At the r2SCAN level, P on N's site at the threading mixed (a+c) dislocation in AlN in P63mc (Burgers vector 1/3⟨11-23⟩, line along [0001], glide plane (1-100), lowest core structure found, one defect per 10.0 Å of line) shows a nearest-neighbour distance of P in the bulk, charge state 0 of 2.19 angstrom, a Löwdin charge of P in the bulk, charge state 0 of -0.51 e and a defect-induced volume change upon relaxation in the bulk, charge 0 of 15.2 Å3.